Simulation summary

- one W adatom on strained Cu(110) (ε_xx = ε_yy = +3%): GGA-PBEsol (remark: the same calculation in r2SCAN+rVV10 missed its lab check on metal adatoms; the adatom is metastable, as it's lower once it enters or rearranges the surface; functionals disagree on its spin) adsorption energy from the free atom (negative if bound) -4.892 eV
- a single Ir adatom on Pt(111) under 1.5% of biaxial compression: RPBE (remark: the same calculation in r2SCAN+rVV10 missed its lab check on metal adatoms) adsorption energy from the free atom (negative if bound) -4.079 eV
- Mg monomer on Ir(100): RPBE (remark: the same calculation in r2SCAN+rVV10 missed its lab check on metal adatoms) adsorption energy from the free atom (negative if bound) -2.985 eV